First-principles data

[r2SCAN] NaLuCr2O8 (I-4m2): effective mass of electrons = 1.30 m_e